Computed values

Zr2AgAl [#47] by HSE06 (remark: doubtful: it includes the strain energy of another functional's geometry) → E_f -0.24 eV per atom
Sc2SiS [#166] by r²SCAN → E_f -1.45 eV per atom
B4NAs2Bi [#82] by r²SCAN → E_f 0.34 eV per atom
SiWO5 [#15] by HSE06 → E_f -2.39 eV per atom
W2IrPt [#65] by SCAN (remark: doubtful: it includes the strain energy of another functional's geometry) → E_f -0.30 eV per atom
In2Al5Sb7 [R3m] by PET-MAD-S 1.6 (machine-learned potential) → E_f -0.24 eV per atom
RuTiCN [#38] by PET-OMat-S (machine-learned potential) → E_f -0.28 eV per atom
Ba2BiNbO6 [#12] by LDA → E_f -2.90 eV per atom
Ta5Rh2 [#139] by PBEsol → E_f -0.23 eV per atom
PbCd3S4 [#121] by r²SCAN → E_f -0.71 eV per atom
CuPS4 [#2] by rVV10 → E_f -0.25 eV per atom
ZrSn2Ga [#139] by r²SCAN → E_f -0.20 eV per atom
Mg2PtSi2 [#127] by HSE06 → E_f -0.55 eV per atom
Sr2AgGa [#38] by BEEF-vdW (remark: doubtful: it relaxed to a cell whose proportions differ from the given one's by over 8%) → E_f -0.34 eV per atom
AlIn2Se2P2 [#12] by RPA@r2SCAN → E_f -0.28 eV per atom
CuAl2-type dichromium boride by LAK (remark: doubtful: it includes the strain energy of another functional's geometry) → E_f 0.04 eV per atom
NbTiMo4 [Cmm2] by PET-OMAD-S (machine-learned potential) → E_f -0.06 eV per atom
ErSBr [#59] by rVV10 (remark: doubtful) → E_f -2.18 eV per atom
MgZn3S2SeTe [#6] by PBEsol → E_f -0.74 eV per atom
NaAg4Cl5 [#139] by LDA (remark: doubtful: it includes the strain energy of another functional's geometry) → E_f -0.79 eV per atom
In2Ga2AlAs5 [#119] by r²SCAN → E_f -0.45 eV per atom
CoPtGeSi [Pmc21] by MACE-MPA-0 (machine-learned potential) → E_f -0.49 eV per atom
La2S2Te [#71] by PBEsol → E_f -1.94 eV per atom
GeSe2O8 [#12] by r2SCAN+D3(BJ) → E_f -0.76 eV per atom